Calculated properties

Ba$_4$AsI$_5$ (C2/m) was studied in PET-OMat-S (machine-learned potential), where its ΔE$_f$ equals -1.76 eV/atom.
Within PET-OMAD-S (machine-learned potential), Al$_4$Pt$_2$GaSi (P-6m2) is found to have a cell volume per atom of 16.0 Å3/atom.
Within PET-OMAD-S (machine-learned potential), NaGaSi (P4/nmm) is found to have a lowest zone-center optical phonon frequency (negative if imaginary) of 88.53 cm-1.
Within optB86b-vdW, Fe5Al4Si (P4/mmm) (-1.5% biaxial strain in the (110) plane) is found to have a magnetization M of 0.22 μ_B/atom.
In4PBiSb2 (Amm2) was studied in GGA-PBEsol (remark: without LO-TO splitting), where its ω$_{max}$(Γ) equals 271 cm-1.
Within SevenNet-0 (machine-learned potential), TaRuNiCu (P-1) (remark: doubtful: it relaxed to a cell whose proportions differ from the given one's by over 8%) is found to have a cell volume per atom of 13.8 Å3/atom.
Within GGA-PBEsol, AgLi$_4$NBr$_2$ (R-3m) (at the lattice parameters of NaLi$_4$NBr$_2$) is found to have a lowest zone-center optical phonon frequency (negative if imaginary) of 48.38 cm-1.
L10 MnAl (-1% strain applied along the [100] axis) was studied in BEEF-vdW, where its lowest zone-center optical phonon frequency (negative if imaginary) equals 282.4 cm-1.